Nb3Al [Pm-3n], free-standing 1.5 nm thick (100) film, 11 atomic layers, both faces Al/Nb-terminated / DFT (r2SCAN) (remark: magnetic here, unlike the bulk, perhaps spuriously; functionals differ widely on its moments) / density of states at the Fermi level: 1.18 states/(eV atom)
cubic Ir (iridium) [Fm-3m, cubic], Re randomly substituted for Ir, 2.9 defects per 100 lattice sites / r2SCAN on PBEsol geometries / density of states at the Fermi level: 0.82 states/(eV atom)
cubic AlSc [Pm-3m, cubic], unsupported 1.43-nm-thick nanosheet with (110) faces, made, 6-layer slab / RPBE on rescaled r2SCAN geometries / density of states at the Fermi level: 0.454 states/(eV atom)
trigonal Al3Ni2 [P-3m1, trigonal], unsupported 1.2-nm-thick nanosheet with (11-20) faces, made, 6-layer slab / RPBE on rescaled r2SCAN geometries / density of states at the Fermi level: 0.393 states/(eV atom)
hexagonal MoP (molybdenum phosphide) [P-6m2, hexagonal], unsupported 1.13-nm-thick nanosheet with (11-20) faces, made, thickness: 7 atomic layers, adsorbate: H (ordered, top side only), coverage: 5.6 atoms/nm² / PBEsol on rescaled r2SCAN geometries (remark: functionals differ widely on its moments) / density of states at the Fermi level (per atom of the conductor): 0.873 states/(eV atom)
TiSi2 [Fddd], randomly placed S atoms on Si sites, 6.2 per 100 lattice sites, or 9% of the Si sites / LDA on PBEsol geometries / density of states at the Fermi level: 0.26 states/(eV atom)
Ta2Si [I4/mcm], free-standing 1.6 nm thick (110) film, 15 atomic layers, both faces Ta-terminated and cut 0.75 Å above the next Si layer / PBEsol + non-self-consistent spin-orbit coupling on rescaled r2SCAN geometries / density of states at the Fermi level: 0.786 states/(eV atom)
cubic Ta (tantalum) [Im-3m, cubic], Zn randomly substituted for Ta, 12.0 defects per 100 lattice sites / r2SCAN on PBEsol geometries / density of states at the Fermi level: 0.97 states/(eV atom)
cubic HfN (hafnium nitride) [Fm-3m, cubic], unsupported 0.48-nm-thick nanosheet with (110) faces, made, 3-layer slab / RPBE on rescaled r2SCAN geometries / density of states at the Fermi level: 0.520 states/(eV atom)
Mo [Im-3m], randomly placed Nb atoms on Mo sites, 25.0 per 100 lattice sites / DFT (PBEsol) / density of states at the Fermi level: 0.51 states/(eV atom)
cubic TaC (tantalum carbide) [Fm-3m, cubic], unsupported 1.12-nm-thick nanosheet with (100) faces, made, 5-layer slab / PBEsol + non-self-consistent spin-orbit coupling on rescaled r2SCAN geometries / density of states at the Fermi level: 0.329 states/(eV atom)
cubic AuAl2 (purple plague) [Fm-3m, cubic], freestanding [110]-oriented nanowire, 1.07 nm in diameter,, 21 atoms per unit cell, composition Al14Au7 / PBEsol on rescaled r2SCAN geometries (remark: partly reconstructed from the ideal cut) / density of states at the Fermi level: 0.386 states/(eV atom)
cubic Cu (copper) [Fm-3m, cubic], Ta randomly substituted for Cu, 2.9 defects per 100 lattice sites / r2SCAN on PBEsol geometries / density of states at the Fermi level: 0.33 states/(eV atom)
hexagonal Ru (ruthenium) [P63/mmc, hexagonal], In randomly substituted for Ru, 12.0 defects per 100 lattice sites / DFT (PBEsol) / density of states at the Fermi level: 0.90 states/(eV atom)
cubic NiSi2 (nickel disilicide) [Fm-3m, cubic], W randomly substituted for Ni, 9% of Ni sites, equivalent to 2.9 per 100 total lattice sites / r2SCAN on PBEsol geometries / density of states at the Fermi level: 0.25 states/(eV atom)
tetragonal WSi2 (tungsten disilicide) [I4/mmm, tetragonal], unsupported 1.14-nm-thick nanosheet with (110) faces, made, thickness: 5 atomic layers, adsorbate: N (ordered, top side only), coverage: 5.6 atoms/nm² / PBEsol + non-self-consistent spin-orbit coupling on rescaled r2SCAN geometries / density of states at the Fermi level (per atom of the conductor): 0.492 states/(eV atom)
orthorhombic TiSi (titanium monosilicide) [Pnma, orthorhombic], freestanding [100]-oriented nanowire, 1.02 nm in diameter,, 36 atoms per unit cell, composition Ti18Si18 / RPBE on rescaled r2SCAN geometries (remark: functionals differ widely on its moments) / density of states at the Fermi level: 0.584 states/(eV atom)
hexagonal Ti (titanium) [P63/mmc, hexagonal], unsupported 0.23-nm-thick nanosheet with (0001) faces, made, 1-atom-thick layer / RPBE on rescaled r2SCAN geometries / density of states at the Fermi level: 1.60 states/(eV atom)
Ta2N [P-3m1], free-standing 1.17 nm thick (01-11) film, 15 atomic layers, both faces Ta-terminated and cut 0.18 Å above the next N layer / DFT (r2SCAN) / density of states at the Fermi level: 0.597 states/(eV atom)
cubic Rh (rhodium) [Fm-3m, cubic], Cu randomly substituted for Rh, 5.8 defects per 100 lattice sites / LDA on PBEsol geometries / density of states at the Fermi level: 1.3 states/(eV atom)